Calculated properties

compound, symmetry, case, functional, remark, result
trigonal CdZn2S3, "P3m1, trigonal", "neutral Cd vacancy (V_Cd) (site 1 of 2), simulation box of 36 atoms", WC, "doubtful: the moment doesn't fit the electron count, so bands are partly filled on this k-mesh", total spin moment per cell 0.643 Bohr magnetons; largest single-site spin moment (m_max) 0.059 Bohr magnetons
trigonal Ga5AlN5P, "P3m1, trigonal", -, MACE-MPA-0 (machine-learned potential), -, G_VRH 75.18 GPa; VRH Young's modulus 189.0 GPa; C11 233.3 GPa; C12 78.54 GPa; C13 68.04 GPa; C33 274.1 GPa
orthorhombic CuInPI, "I212121, orthorhombic", "Ni incorporated on the Cu sublattice (Ni_Cu), 1 out of 8", PBE, doubtful, total spin moment per cell 0.260 Bohr magnetons; largest single-site spin moment (m_max) 0.127 Bohr magnetons
AlBP2, -, sheet, PBEsol, -, mean nearest-neighbor separation 1.964 angstrom; out-of-plane distance between the outermost atoms 0.000 angstrom; average distance between B and its 3 nearest neighbours 1.911 angstrom; average distance between Al and its 3 nearest neighbours 2.224 angstrom
trigonal GeSiCSn, "P3m1, trigonal", -, PBE, -, density of electronic states g(E) within roughly 0.4 eV on either side of the Fermi level 0.083 states/eV per atom
tetragonal AgTcO4 (001) surface, "I41/a, tetragonal", 11.1 Å slab, HSE06, -, computed VBM–CBM gap 2.2 eV
rock-salt YN (110) surface, "Fm-3m, cubic", 20.8 Å slab, PET-OMat-S+D3(BJ) (machine-learned potential), -, surface energy 2.6 J m⁻²
trigonal NbWS3Te, "P3m1, trigonal", "neutral W vacancy (V_W), (0001) biaxial strain ε = +0.8% (indexed on the ordered crystal's axes), 24 atoms per cell, elemental reference states", PBE, doubtful: it includes the strain energy of another functional's geometry, formation enthalpy 2.8 eV